Computed values

Ta2N3 (P-4m2) was studied in r2SCAN+rVV10, where its reflectance difference between polarizations at 633 nm equals 13 points.
Within DFT (r2SCAN), BaTa3O8 (Cmmm) is found to have a reflectance difference between polarizations at 633 nm of 5 points, an average interband ε_2 from 800 to 2500 nm of 3.7, a volume-normalized absorption cross-section of a small spherical particle in water, averaged over λ = 700–1350 nm of 28.1 μm² per μm³ and a volume-normalized absorption cross-section of a small spherical particle in water, averaged over λ = 400–700 nm of 1.2 μm² per μm³.
Y2HfN3 (Immm) was studied in DFT (r2SCAN), where its reflectance difference between polarizations at 633 nm equals 13 points, its average interband ε_2 from 800 to 2500 nm equals 3.4, its volume-normalized absorption cross-section of a small spherical particle in water, averaged over λ = 700–1350 nm equals 28.7 μm² per μm³ and its volume-normalized absorption cross-section of a small spherical particle in water, averaged over λ = 400–700 nm equals 16.1 μm² per μm³.
LiTi6N8 (Fm-3m) was studied in DFT (r2SCAN), where its reflectance difference between polarizations at 633 nm equals 0 points, its average interband ε_2 from 800 to 2500 nm equals 2.0, its volume-normalized absorption cross-section of a small spherical particle in water, averaged over λ = 700–1350 nm equals 12.0 μm² per μm³ and its volume-normalized absorption cross-section of a small spherical particle in water, averaged over λ = 400–700 nm equals 11.5 μm² per μm³.
BaSr2Hf6N9 (P63/mmc) was studied in DFT (r2SCAN), where its reflectance difference between polarizations at 633 nm equals 17 points, its average interband ε_2 from 800 to 2500 nm equals 4.2, its volume-normalized absorption cross-section of a small spherical particle in water, averaged over λ = 700–1350 nm equals 31.5 μm² per μm³ and its volume-normalized absorption cross-section of a small spherical particle in water, averaged over λ = 400–700 nm equals 9.6 μm² per μm³.
Within DFT (r2SCAN), Tl2HgInO4 (P4/mmm) is found to have a reflectance difference between polarizations at 633 nm of 18 points and a CIELAB a* − b* of 56.
LiMgZnNb3N6 (C2) was studied in DFT (r2SCAN), where its reflectance difference between polarizations at 633 nm equals 8 points.
CaSc2Se3 (P-3m1) was studied in DFT (r2SCAN), where its reflectance difference between polarizations at 633 nm equals 34 points, its average interband ε_2 from 800 to 2500 nm equals 13.1, its volume-normalized absorption cross-section of a small spherical particle in water, averaged over λ = 700–1350 nm equals 18.5 μm² per μm³ and its volume-normalized absorption cross-section of a small spherical particle in water, averaged over λ = 400–700 nm equals 20.8 μm² per μm³.
SrNd3Te4 (Pm-3m) was studied in DFT (r2SCAN), where its reflectance difference between polarizations at 633 nm equals 0 points, its average interband ε_2 from 800 to 2500 nm equals 2.9, its volume-normalized absorption cross-section of a small spherical particle in water, averaged over λ = 700–1350 nm equals 30.9 μm² per μm³ and its volume-normalized absorption cross-section of a small spherical particle in water, averaged over λ = 400–700 nm equals 10.7 μm² per μm³.
CaYHf2N4 (Imma) was studied in DFT (r2SCAN), where its reflectance difference between polarizations at 633 nm equals 1 points, its average interband ε_2 from 800 to 2500 nm equals 0.8, its volume-normalized absorption cross-section of a small spherical particle in water, averaged over λ = 700–1350 nm equals 35.4 μm² per μm³ and its volume-normalized absorption cross-section of a small spherical particle in water, averaged over λ = 400–700 nm equals 4.3 μm² per μm³.
Within DFT (r2SCAN), Cu3GaS4 (P2221) is found to have a reflectance difference between polarizations at 633 nm of 3 points, an average interband ε_2 from 800 to 2500 nm of 12.7, a volume-normalized absorption cross-section of a small spherical particle in water, averaged over λ = 700–1350 nm of 35.4 μm² per μm³ and a volume-normalized absorption cross-section of a small spherical particle in water, averaged over λ = 400–700 nm of 6.3 μm² per μm³.
Within DFT (r2SCAN), Na4Li8Sn3Bi (Pm-3m) is found to have a reflectance difference between polarizations at 633 nm of 0 points, an average interband ε_2 from 800 to 2500 nm of 10.1, a volume-normalized absorption cross-section of a small spherical particle in water, averaged over λ = 700–1350 nm of 27.6 μm² per μm³ and a volume-normalized absorption cross-section of a small spherical particle in water, averaged over λ = 400–700 nm of 4.2 μm² per μm³.
Within DFT (r2SCAN), Na2Li2NbO4 (P2/c) is found to have a reflectance difference between polarizations at 633 nm of 8 points, an average interband ε_2 from 800 to 2500 nm of 1.9, a volume-normalized absorption cross-section of a small spherical particle in water, averaged over λ = 700–1350 nm of 29.4 μm² per μm³ and a volume-normalized absorption cross-section of a small spherical particle in water, averaged over λ = 400–700 nm of 3.2 μm² per μm³.
Within DFT (r2SCAN), ZnSc3N2 (P63/mmc) is found to have a reflectance difference between polarizations at 633 nm of 1 points, an average interband ε_2 from 800 to 2500 nm of 23.1, a volume-normalized absorption cross-section of a small spherical particle in water, averaged over λ = 700–1350 nm of 8.7 μm² per μm³ and a volume-normalized absorption cross-section of a small spherical particle in water, averaged over λ = 400–700 nm of 26.2 μm² per μm³.
Ca11Bi2O11 (C2/m) was studied in DFT (r2SCAN), where its reflectance difference between polarizations at 633 nm equals 56 points.
Within DFT (r2SCAN), ScHfN2 (R-3m) (wavelength: 633, thickness: 10) is found to have a reflectance difference between polarizations at 633 nm of 1 points.
Rb4K2O (I4/mmm) was studied in DFT (r2SCAN), where its reflectance difference between polarizations at 633 nm equals 12 points, its average interband ε_2 from 800 to 2500 nm equals 4.1, its volume-normalized absorption cross-section of a small spherical particle in water, averaged over λ = 700–1350 nm equals 65.0 μm² per μm³ and its volume-normalized absorption cross-section of a small spherical particle in water, averaged over λ = 400–700 nm equals 20.0 μm² per μm³.
Within DFT (r2SCAN), MgZr6Al3C8 (Pm) (wavelength: 633, thickness: 10) is found to have a reflectance difference between polarizations at 633 nm of 30 points.
Within r2SCAN+rVV10, rock-salt lutetium monotelluride is found to have a reflectance difference between polarizations at 633 nm of 0 points.
Within DFT (r2SCAN), Y6Bi2O6Te (I4/mmm) is found to have a reflectance difference between polarizations at 633 nm of 14 points and a CIELAB a* − b* of 27.
Cs2Au3Br (P-3m1) was studied in DFT (r2SCAN), where its reflectance difference between polarizations at 633 nm equals 34 points.
Sc2AlO4 (Fd-3m) was studied in DFT (r2SCAN), where its reflectance difference between polarizations at 633 nm equals 0 points, its average interband ε_2 from 800 to 2500 nm equals 8.3, its volume-normalized absorption cross-section of a small spherical particle in water, averaged over λ = 700–1350 nm equals 29.1 μm² per μm³ and its volume-normalized absorption cross-section of a small spherical particle in water, averaged over λ = 400–700 nm equals 7.7 μm² per μm³.
Li16Cu32GaGe3Si12 (Fmmm) was studied in DFT (r2SCAN), where its reflectance difference between polarizations at 633 nm equals 1 points and its CIELAB a* − b* equals 60.
SrLa2B15H2 (I4/mmm) (wavelength: 633, thickness: 10) was studied in DFT (PBEsol), where its reflectance difference between polarizations at 633 nm equals 2 points, its volume-normalized absorption cross-section of a small spherical particle in water, averaged over λ = 400–700 nm equals 8.7 μm² per μm³, its volume-normalized absorption cross-section of a small spherical particle in water, averaged over λ = 700–1350 nm equals 20.8 μm² per μm³ and its average interband ε_2 from 800 to 2500 nm equals 13.7.